First-principles data

formula  space group  case  method  remark  result  measured
an isolated pair of neutral Ne and Ir atoms  -  lowest electronic state found, relative to the separate atoms  scalar-relativistic LDA  not checked against measurements; lacks spin-orbit coupling, which matters here  interaction energy ΔE<sub>int</sub> at 2.6 Å -0.037 eV; interaction energy ΔE<sub>int</sub> at 2.8 Å -0.056 eV  -
AlN (wurtzite), Mg content 25% and Ta content 12.5% of cation sites  -  (0001) thin film under 0% biaxial strain, one quasirandom Al<sub>30</sub>Mg<sub>12</sub>Ta<sub>6</sub>N<sub>48</sub> supercell  PBEsol  not checked against measurements  static relative permittivity ε<sub>r</sub> normal to c at constant strain 9.48; low-frequency dielectric constant for E ∥ c, clamped cell 12.12  -
a-Si<sub>3</sub>N<sub>4</sub> with 4.3 NH<sub>2</sub>/nm² and 4.3 NH/nm²  -  RuO4 adsorbed on a full inhibitor layer of butylamine (bound by BuNH2 → C4H11N*; 1.7 per nm²), less one molecule per cell,, supercell area of 1.16 nm²  r²SCAN+rVV10  a better pose may have been missed; one patch of a glass that a learned potential made; the adsorbed precursor is ionized, so this holds only at about one per cell; the slab has a lower form  nearest-neighbor distance from the molecule's O to surface H 2.02 angstrom; precursor Ru height above the top non-hydrogen atom of the undisturbed layer -1.9 angstrom; net Bader charge on the adsorbed molecule -0.43 e  -
cubic diamond (C)  -  H on a lattice site (H<sub>C</sub>), q = 0, 1 unpaired e⁻, off-site H, n<sub>def</sub> = 1 × 10²⁰ cm⁻³, T = 300 K, BTE-RTA  HSE06 (partly with r²SCAN force constants) + T-matrix and Boltzmann transport  the same calculation in r2SCAN missed its lab check; leaves out scattering by the defect's spin or reorientation; from a small supercell, whose images affect the defect strongly  phonon frequency at 50% cumulative lattice thermal conductivity 5.5 THz; Λ<sub>ph</sub> at 50% cumulative κ<sub>ph</sub> 1500 nm  -
gas-phase reaction SbCl3(thf) → SbCl3 + THF  -  thf: tetrahydrofuran  PBE0-D3(BJ)  not checked against measurements; a ligand is only loosely held  reaction enthalpy for bond cleavage at 298 K 40.0 kJ/mol; reaction entropy change at 298 K, 1 bar 154 J/(mol K)  -
VSi<sub>2</sub> (10-13)  P6<sub>2</sub>22, No. 180  outer planes as cut: Si/V2/Si/Si2 at depths of 0.0/0.3/0.7/1.0 Å  RPBE//rev-vdW-DF2  not checked against measurements  workfunction 3.9 eV  VSi2 (P6222): work function 3.2 eV (298 K)
a shorted capacitor of tetragonal (P4mm) PbTiO3 (001) between Ir-ended IrAl(001) electrodes  -  16 cation planes thick, ending in TiO2 below and PbO above, CsCl-type IrAl strained to fit the film, abrupt single-domain model  r²SCAN+rVV10  not checked against measurements; the electrode is strained by up to 8.3%  ΔE (P<sub>up</sub> state minus P<sub>down</sub> state) -0.75 J/m2  -
Y-doped wurtzite Al<sub>0.75</sub>Sc<sub>0.25</sub>N with Y on 8.33% of cation sites  -  (0001) monodomain film, in-plane biaxial strain -2%, a single quasi-random Al<sub>32</sub>Sc<sub>12</sub>Y<sub>4</sub>N<sub>48</sub> configuration  r²SCAN  not checked against measurements  elastic stiffness constant C<sub>11</sub> 308 GPa; elastic stiffness constant C<sub>12</sub> 162 GPa; elastic stiffness constant C<sub>13</sub> 129 GPa; elastic stiffness constant C<sub>33</sub> 263 GPa; elastic stiffness constant C<sub>44</sub> 81 GPa  -
non-crystalline In-Ga oxide of metal composition In:Ga = 1:1  -  O atom (of those within 4 Å) whose 1s level changes most at an O vacancy (charge +2)  LAK ΔSCF on r²SCAN geometries  not checked against measurements; a learned potential made the glass; some sites include a lasting rearrangement of the glass  O 1s ΔBE spread (1σ over 16 sites) 0.58 eV  -
first intermediate in Ge–Sn bond rupture by aqueous HF<sub>2</sub>⁻ attack on a GeF<sub>3</sub>–SnH<sub>3</sub> cluster representing GeSn  -  3 further explicit waters, etchant at 1 mol/L, associative path; at this point: adduct  B3LYP-D4/C-PCM  -  Ge–Sn distance to the leaving group 2.634 angstrom  -
uncharged aqueous species [MoO<sub>2</sub>(O<sub>2</sub>)(H<sub>2</sub>O)<sub>2</sub>]  -  roughly trigonal prismatic, singlet, ligand bound by 2 O; ligand, in any protonation state: peroxide  ωB97M-V/SMD//B3LYP-D4 with no outer waters  -  partial charge on Mo from IAO population analysis 1.85 e; IAO-derived net charge of bound O<sub>2</sub> -0.87 e; IAO charge q(O<sub>oxo</sub>), mean per ligand -0.70 e; mean q<sub>IAO</sub> per H₂O ligand 0.21 e; partial charge on the most positive H atom from intrinsic atomic orbital analysis 0.446 e  -
Pd adatom on free-standing monolayer h-BN  -  -  r²SCAN+rVV10+SOC  the conduction band edge is a weakly bound state; its spin or shape changed in this method; such values missed their lab check  E<sub>CBM</sub> - E(+1/0) 5.29 eV; E<sub>CBM</sub> - E(0/-1) 0.82 eV  -
2H-WS<sub>2</sub>  P6<sub>3</sub>/mmc, No. 194  In at the W position (In<sub>W</sub>)  G0W0 from r²SCAN + r²SCAN+rVV10 relaxation energies  a doubtful quasiparticle; not converged with the cell's size; not checked against measurements  E(0/-1) - E<sub>VBM</sub> 0.50 eV  -
two-atom system of uncharged Rb and Lu in free space  -  lowest potential curve found, separated-atom asymptote set to zero  scalar-relativistic CCSD(T)  not checked against measurements  interaction energy ΔE<sub>int</sub> at 1.6 Å 23.42 eV; interaction energy ΔE<sub>int</sub> at 1.8 Å 12.34 eV; interaction energy ΔE<sub>int</sub> at 2 Å 6.671 eV; interaction energy ΔE<sub>int</sub> at 2.2 Å 3.705 eV; interaction energy ΔE<sub>int</sub> at 2.4 Å 2.107 eV; interaction energy ΔE<sub>int</sub> at 2.6 Å 1.208 eV  -
initially clean Si(100)-p(2×2) with buckled dimers after adsorption of 3.4 Br atoms per nm²  -  cell area 1.18 nm²  r²SCAN+rVV10  -  mean QTAIM (Bader) atomic charge of added Br bonded to 1 Si -0.69 e; mean bonded Br-Si interatomic distance, added Br attached to 1 Si 2.233 angstrom  -
reaction Ti(C6H6)* → Ti* + C6H6* on Al-terminated γ-TiAl(110)  -  -  harmonic transition-state theory on RPBE//rev-vdW-DF2  -  log10 of the reverse rate constant in s⁻¹ at 300 °C, per site at unit coverages 9.0  -
pristine RuAl(110)  -  surface Ru atom (bonded to 6 Al and 4 Ru, and to 2 C and Ni of the adsorbate; 0.2 Å above the adsorbate-free surface's top heavy atom; one of 2 alike) beside intact adsorbed NiCp2, adsorbed at an areal density of 1.00/nm²  r²SCAN ΔSCF on r²SCAN+rVV10 geometries  its lab check passed, but had no case like this; partly dissociated, with a bond stretched by over 18%  Ru 3d5/2 binding energy shift relative to the substrate peak 0.39 eV; Ru 3d5/2 BE shift from the substrate line (initial-state part only) 0.47 eV; relaxation contribution to the Ru 3d5/2 chemical shift with respect to the substrate peak -0.08 eV  -
surface reaction AlF* ⟶ Al* + F* on the Al/Ni-terminated NiAl(110) slab  -  -  harmonic transition-state theory on optB88-vdW//rev-vdW-DF2  the same calculation in rev-vdW-DF2 missed its lab check on barriers  base-10 logarithm of the forward reaction rate constant in s⁻¹ at 200 °C -0.3; base-10 logarithm of the forward reaction rate constant in s⁻¹ at 300 °C 2.0; base-10 logarithm of the forward reaction rate constant in s⁻¹ at 400 °C 3.6; log10 of the reverse rate constant in s⁻¹ at 300 °C, per site at unit coverages 12.5; log10 of the reactive sticking coefficient at 300 °C 0.0  -
gaseous V(OH)4  -  name: tetrahydroxovanadium  PBE0-D3(BJ)//ωB97X-D3(BJ)  not checked against measurements  ionization energy without geometry relaxation 8.68 eV; adiabatic ionisation potential (AIP) 7.95 eV; VEA 0.40 eV; EA (adiabatic) 1.25 eV; vertical photodetachment energy of the anion 2.11 eV  -
dissociation of adsorbed CHNH<sub>2</sub> into adsorbed CNH<sub>2</sub> and H on the Ni/Si-terminated NiSi(111) surface  -  -  optB88-vdW//rev-vdW-DF2  not checked against measurements  energy change of the surface reaction, each species adsorbed on its own 0.32 eV  -
non-crystalline In-Zn oxide of metal composition In:Zn = 1:3  -  O atom (neighbours Zn at 1.89 Å (which has 4 O), Zn at 1.98 Å (5 O), In at 2.13 Å (6 O), In at 2.22 Å (4 O); 3.19 Å from the defect) at an O vacancy (charge 0; the missing O was bonded to 2 In and 2 Zn; nearest metals Zn at 1.5 Å, In at 1.9 Å, In at 2.4 Å, Zn at 2.6 Å and Zn at 3.0 Å)  HSE06 on r²SCAN geometries  such values missed their lab check; a learned potential made the glass; it may ionize in a larger cell; includes a lasting rearrangement of the glass; the sign means little, as η is near 1  C_Q (e²qQ/h) of ¹⁷O 2.46 MHz; asymmetry parameter η of the electric field gradient tensor 0.89  -
yttrium-doped Al<sub>0.83</sub>Sc<sub>0.17</sub>N, hexagonal BN-like polymorph with planarity enforced, 2.08% cation-site doping  -  0 GPa, Al<sub>39</sub>Sc<sub>8</sub>YN<sub>48</sub> quasirandom supercell, single configuration  LDA  not checked against measurements  ΔE relative to wurtzite 101.1 meV per formula unit  -
β-ZrF4(-111)  -  ligand transfer F* + Si(CH3)4 → CH3* + SiF(CH3)3, which hands CH3 to a top Zr atom (originally bonded to 6 F), 1.80 nm² cell  rev-vdW-DF2//r²SCAN+rVV10  not checked against measurements  E<sub>ads</sub> before reaction (negative = bound) -0.39 eV; energy change of reaction, separated reactants to products after desorption 0.87 eV; ΔE<sub>rxn</sub> (separated reactants → adsorbed products, before desorption) 0.17 eV; E<sub>des</sub> of the gaseous product 0.70 eV  -
two-atom system of uncharged Cl and Cs in free space  -  lab energies for Cs on stationary Cl, classical scattering off the repulsive wall of the lowest electronic state found  scalar-relativistic r²SCAN  not checked against measurements  nuclear stopping power per unit atomic number density at 475 eV 785 eV Å²; nuclear stopping power per unit atomic number density at 1425 eV 1380 eV Å²; nuclear stopping power per unit atomic number density at 4749 eV 2230 eV Å²; nuclear stopping power per unit atomic number density at 14247 eV 3220 eV Å²  -
NH adsorbed on the bare (111) facet of Rh  -  molecular adsorption, coverage 1.01 nm⁻²  rev-vdW-DF2  the same calculation in r2SCAN+rVV10 missed its lab check  energy of adsorption, negative when adsorption is favorable -4.79 eV  -
GaN  -  Mn at the Ga position (Mn<sub>Ga</sub>), charge -1, spin 5/2, about C3v symmetry, nucleus: Ga with 4 N at 1.91 to 1.96 Å, 3.18 Å from the atom with the most spin, mean of 3 alike  HSE06  the isotropic part lacks core polarization  ⁶⁹Ga isotropic hyperfine coupling 8.38 MHz; Ga-69 dipolar hyperfine constant A<sub>dip</sub> (A∥ = A<sub>iso</sub> + 2A_dip) 0.61 MHz  -
polar orthorhombic Hf<sub>0.5</sub>Zr<sub>0.5</sub>O<sub>2</sub> (space group 29) with cation-site Zn at 9.38% and compensating O vacancies on 4.69% of the O sublattice  -  0 GPa, Zr<sub>15</sub>Hf<sub>14</sub>Zn<sub>3</sub>O<sub>61</sub> quasirandom supercell, single configuration  r²SCAN+rVV10  -  volume per cation site 33.29 Å3; average anion off-centering along the polar direction, relative to the fluorite sites 0.243 angstrom  -
pristine W(110)  -  reaction [S]* + AlMe2(OiPr) → Me* + [S]AlMe(OiPr)* (AlMe2(OiPr) = isopropoxodimethylaluminium) at a full inhibitor layer of butanethiol (bound by BuSH → C4H9* + S* + ½ H2; 2.7 per nm²), supercell area of 1.48 nm²  rev-vdW-DF2//r²SCAN+rVV10  not checked against measurements; an unconfirmed saddle  energy of the transition state with respect to the separated reactants 0.28 eV; activation barrier from the adsorbed state 0.85 eV  -
an O vacancy near the interface of Al2O3 on cation-terminated In0.5Ga0.5As(001)  -  4.5 Å into the amorphous Al2O3 from interface 2, the lower cation-terminated (001) face of In0.5Ga0.5As against Al2O3, at a site bonded to 3 Al  r²SCAN  one site in one model; shallow levels aren't counted; a lower structure may be missing  charge state with the lowest formation energy at every Fermi level in the In<sub>0.5</sub>Ga<sub>0.5</sub>As gap 2 e  -
surface reaction MoHOCl<sub>3</sub>(ads) + H(ads) → MoOCl<sub>3</sub>(ads) + H<sub>2</sub>(ads) on Mo(110)  -  -  harmonic transition-state theory on r²SCAN+rVV10//rev-vdW-DF2  the same calculation in rev-vdW-DF2 missed its lab check on barriers; only an estimate, as no saddle converged  log10 of the forward reaction rate per site in s⁻¹ at unit coverages and 200 °C 3.0; log10 of the forward reaction rate per site in s⁻¹ at unit coverages and 300 °C 5.0; log10 of the forward reaction rate per site in s⁻¹ at unit coverages and 400 °C 6.5; log10 of the reverse rate constant in s⁻¹ at 300 °C, per site at unit coverages 9.3  -
splitting of CH<sub>2</sub>OH* into CH<sub>2</sub>* and OH* on the C54-TiSi<sub>2</sub>(111) surface with silicon as the outermost layer  -  -  r²SCAN+rVV10//rev-vdW-DF2  the same calculation in rev-vdW-DF2 missed its lab check  reaction barrier measured from the adsorbed reactant 0.78 eV  -
polar orthorhombic Hf<sub>0.5</sub>Zr<sub>0.5</sub>O<sub>2</sub> (space group 29) with cation-site La at 6.25% and compensating O vacancies on 1.56% of the O sublattice  -  (001)-oriented film at +3% epitaxial strain, biaxial, one Hf<sub>15</sub>Zr<sub>15</sub>La<sub>2</sub>O<sub>63</sub> special quasirandom structure, uniform switching through the Pbcm phase, oxygen ions passing through the cation planes  PBEsol  not checked against measurements  ferroelectric switching barrier 152.8 meV per formula unit; energy of the switched state relative to the initial state, with the dopant sites unchanged 7.9 meV per formula unit; ½ΔP on switching, c-axis component 72.0 μC/cm²  -